DFT results

## Y2TaSbO8 [P2]
PW91 results
formation energy referenced to the P2/c phases of YTaO4 and YSbO4: -1.542 meV/atom